UGe$_3$ (Pm$\bar{3}$m) was studied in rVV10, where its bulk modulus B equals 99 GPa.
Within EAM (force field), Al$_5$CuTi$_4$ (P4/mmm) is found to have a bulk modulus B of 74 GPa.
Cd$_2$RuZr$_6$ (P$\bar{6}$2m) was studied in hybrid DFT (HSE06), where its bulk modulus B equals 97 GPa.
AgMo$_4$ (I4/m) was studied in DFT (r2SCAN), where its bulk modulus B equals 224 GPa.